Computed values

monoclinic ZrO2, Si–Si complex (Si(Zr)–Si(Zr)), charge +1, spin 1/2, about C1 symmetry, nucleus: O with 4 Zr at 2.15 to 2.37 Å, 2.5 Å from the atom with the most spin
functional: PBEsol on HSE06 geometries
¹⁷O isotropic hyperfine coupling constant: -12.6 MHz
axial component of the ¹⁷O hyperfine tensor, (A∥ − A_iso)/2: -8.84 MHz
electric quadrupole interaction constant eQV_zz/h of O-17: -0.90 MHz
site spin magnetisation (Voronoi-cell integration): 0.055 electrons

calcium at the coincidence-lattice interface of copper (111) with the nitrogen-terminated (111) face of TiN, area per solute 0.66 nm², supercell with 4:3 surface cells, rotation angle 30°, in-plane strains in TiN of -2.4% and -2.4%
functional: r²SCAN
remark: not checked against measurements; an idealized interface, with no sites tried inside the TiN; may depend strongly on the coverage; the two sides sheared, so it depends on the coverage
surface segregation energy, substitutional solute in bulk Cu to the TiN fracture surface, negative if bound: -5.84 eV

oxygen vacancy (V_O) close to the interface of indium-terminated InP(001) with HfO2, 0.3 Å into the amorphous HfO2 from interface 1, the upper cation-terminated (001) face of InP against HfO2, at a site bonded to 1 Hf + 2 In
functional: HSE
remark: one site in one model; shallow levels aren't counted; includes a wider rearrangement of the stack; a lower structure may be missing
stable charge state across the InP band gap: 2 e

amorphous In-Zn mixed oxide with a molar In-to-Zn ratio of 2:1, O atom (bonded to 2 In and 2 Zn; to 3 In and 1 Zn without the defect; 1.64 Å from the defect) at an O vacancy (charge +2; the missing O was bonded to 1 In and 3 Zn; nearest metals Zn at 1.9 Å, Zn at 2.3 Å, Zn at 2.4 Å, In at 2.5 Å and In at 3.3 Å)
functional: LAK on r2SCAN geometries
remark: such values missed their lab check; a learned potential made the glass
NQCC C_Q for ¹⁷O: -2.46 MHz

Al(Me-amd)I2 adsorbed on Al-terminated Ni2Al3(10-11), Me-amd: N,N'-dimethylacetamidinate
functional: rev-vdW-DF2
remark: an adsorbate has partly split; some starts fell apart, so it may be short-lived
nearest-neighbor distance from adsorbate Al to surface Al: 2.48 Å
shortest N-Al distance (adsorbate N, surface Al): 2.03 Å
shortest C-Al distance (adsorbate C, surface Al): 2.09 Å
shortest I-Al distance (adsorbate I, surface Al): 2.77 Å
Al-N bond length of the adsorbed species: 1.97 Å
longest C-N bond length in the adsorbate: 1.54 Å

CuCl(110), ligand transfer Cl* + Si(CH3)3(NMe2) → NMe2* + SiCl(CH3)3, which hands NMe2 to a top Cu atom (originally bonded to 3 Cl), 1.60 nm² cell
functional: r2SCAN+rVV10
remark: the whole slab distorted, so it may not be the real surface
Bader charge of the reacting Cl atom at the transition state: -0.71 e
Bader charge of the reacting Si atom at the transition state: 2.85 e
Bader charge of the reacting N atom at the transition state: -1.09 e

Nb4N3 (I4/mmm), Ag migration by the vacancy mechanism, on Nb's site, paired with a vacancy of Nb
functional: r²SCAN
remark: this method missed its lab check
activation energy of diffusion at a fixed vacancy concentration: 3.33 eV

ordered AlSb0.75As0.25 (P-43m), Sn-on-Sb substitution (Sn(Sb)), atomically ordered alloy
functional: r2SCAN+rVV10
remark: the spin is unsure
unpaired electron count at charge 0: 1
unpaired electron count at charge -1: 0.0
local magnetic moment on the Sn atom in charge state 0, within its PAW sphere: 0.20 Bohr magnetons

Mn at the Σ3(112)[1-10] symmetric tilt GB in fcc Rh, substitutional solute on the Rh site, 5.65 atoms nm⁻²
functional: PBEsol + Landauer transport
remark: the same calculation in r2SCAN missed its lab check on pure metals' clean boundaries; the solute hardly binds there; the solute's site lies off the boundary plane; what a magnetic solute adds depends strongly on the functional; may not be converged
specific resistance for spin-up electrons: 0.856 fΩ m²
spin-down specific resistance: 1.38 fΩ m²

bare w-ZnO(10-10), ordered monolayer of the carboxylic acid C12H24O2 (R-COOH → RCOO* + H*, R = undecyl, H* on a surface anion), packing density 4.47 molecules/nm², 3 per supercell
functional: BEEF-vdW on rev-vdW-DF2 geometries
remark: not checked against measurements
monolayer formation energy per molecule from the uncoated substrate and the vapor (negative values favorable): -2.56 eV

aqueous conversion of [Fe(C2O4)2(H2O)2]²⁻ (octahedral, quintet, ligand bound by 4 carboxyl O) to [Fe(C2O4)2(H2O)3]²⁻ (octahedral, quintet, ligand bound by 3 carboxyl O), balanced by liquid water; ligand, in any protonation state: oxalate
functional: r2SCAN-D4/SMD//B3LYP-D4 with no outer waters
remark: not checked against measurements
ΔG° at 25 °C: 26.5 kJ/mol

TiN(111), with a full layer of NH in the places of the next N, S atom (in CH3O3S, which has no bond to the surface; bonded to 3 O and C) of reacted MeSO3H (split into CH3O3S (with no bond to the surface) and H (on N)), coverage 1.08 per nm²
functional: RPBE ΔSCF on r2SCAN+rVV10 geometries
remark: not checked against measurements; an idealized termination; other products may be lower; the hole is probably overscreened in this small cell
core-level S 2p3/2 binding-energy shift (relative to S bonded to 3 O and C in gaseous MeSO3H, after adding the adsorbate-free surface's work function): -4.42 eV

amorphous In-Zn mixed oxide with a molar In-to-Zn ratio of 1:3, Zn atom (bonded to 4 O; 2.73 Å from the defect) at an O vacancy holding one H (charge -1; as H on metal; the missing O was bonded to 2 In and 1 Zn; nearest metals Zn at 1.9 Å, In at 2.1 Å, In at 2.2 Å, Zn at 2.6 Å and Zn at 2.9 Å)
functional: r²SCAN
remark: not checked against measurements; a learned potential made the glass; it may ionize in a larger cell; metals trap two of the electrons, and in HSE06 such forms are almost never as stable as charge +1; without the cell's charged background, about 0.2 eV higher per unit of positive charge; with the core hole its sign may differ
Zn 1s binding energy shift in the initial-state approximation, relative to the Zn mean in the pristine film: 0.45 eV
Zn 1s BE shift (initial state only, same atom, defective minus pristine): -0.01 eV

reaction ZrBr2* → ZrBr* + Br* on Al-terminated D023-ZrAl3(110)
functional: r2SCAN+rVV10//rev-vdW-DF2
remark: the same calculation in rev-vdW-DF2 missed its lab check; the saddle has no imaginary mode on a rigid slab
energy barrier for the surface reaction from the adsorbed initial state: 0.68 eV

clean monoclinic HfO2(001) surface, F atom (bonded to 2 Hf of the surface; one of 3 alike) of reacted NF3 (split into N (on O) and 3 × F (on Hf)), surface concentration Γ = 0.95 nm⁻²
functional: r2SCAN ΔSCF on r2SCAN+rVV10 geometries
remark: not checked against measurements; the surface is metastable, as it has a lower form; other products may be lower
F 1s XPS chemical shift referenced to the F atom bonded to N in the free NF3 molecule: -4.23 eV
initial-state contribution to the F 1s core-level shift relative to F bonded to N in gas-phase NF3: -2.47 eV
final-state relaxation contribution to the F 1s chemical shift from fluorine bonded to nitrogen in the free NF3 molecule: -1.76 eV

gaseous Zr(OMe)4(NHMe2), name: (dimethylamine)tetramethoxozirconium
functional: PBE0-D3(BJ)//ωB97X-D3(BJ)
remark: not checked against measurements; DFT may falsely share the charge between the ion's pieces
IE_ad (cation made up of loosely associated fragments): 7.50 eV